Computed values

1. Pt3GeSi2 (C222): AM05 (remark: doubtful) E_f -0.4 eV per atom
2. antiperovskite Ti3InN: MACE-MPA-0 (machine-learned potential) E_f -0.9 eV per atom
3. CsRbCu2BrCl3 (Cm, #8): PET-MAD-S 1.6 (machine-learned potential) E_f -1.4 eV per atom
4. CuHg2AlTeS3 (P1, #1): MACE-MPA-0 (machine-learned potential) E_f -0.4 eV per atom
5. ordered GaP0.8Sb0.2 (Cm, #8): optB88-vdW (remark: doubtful: it includes the strain energy of another functional's geometry) E_f -0.3 eV per atom
6. TiPTe (Immm): DFT (PBEsol) E_f -0.8 eV per atom
7. BaHBr2 (P2/m, #10): r²SCAN+D4 E_f -2.0 eV per atom
8. GaAl2In2BAs6 (Cm, #8): PET-OMat-S+D3(BJ) (machine-learned potential) E_f -0.1 eV per atom
9. Al2SnS (I-42d, #122): DFT-LDA E_f -0.4 eV per atom
10. ordered Mg0.75Cd0.25O (Cmmm, #65): PBEsol+D3 (remark: doubtful: it includes the strain energy of another functional's geometry) E_f -2.4 eV per atom
11. In2AlAs3 (P-3m1): PET-MAD-S 1.6 (machine-learned potential) E_f -0.2 eV per atom
12. CsC2O2 (C2/m, #12): DFT (PBEsol) E_f -1.1 eV per atom